Simulation summary

1. RuAl (ruthenium monoaluminide) (space group Pm-3m, no. 221), Ru randomly substituted for Al, defect-to-lattice-site ratio 6.1:100, corresponding to 12% of the aluminum positions: PBEsol (remark: run without spin, though such a defect may be magnetic) g(EF), electronic density of states per atom at the Fermi level 0.91 states/(eV atom)
2. Mo3Si (trimolybdenum silicide) (space group Pm-3n, no. 223), Si randomly substituted for Mo, defect-to-lattice-site ratio 6.2:100, corresponding to 8% of the molybdenum positions: r2SCAN on PBEsol geometries g(EF), electronic density of states per atom at the Fermi level 0.49 states/(eV atom)
3. Ag (metallic silver) (space group Fm-3m, no. 225), suspended 0.46 nm diameter [100]-oriented nanowire, 4 atoms/cell: PBEsol + non-self-consistent spin-orbit coupling on rescaled r2SCAN geometries g(EF), electronic density of states per atom at the Fermi level 0.604 states/(eV atom)
4. RhAl (rhodium aluminide) (space group Pm-3m, no. 221), suspended (110)-oriented film, 0.21 nm in thickness,, 1 ML thick: RPBE on rescaled r2SCAN geometries g(EF), electronic density of states per atom at the Fermi level 1.23 states/(eV atom)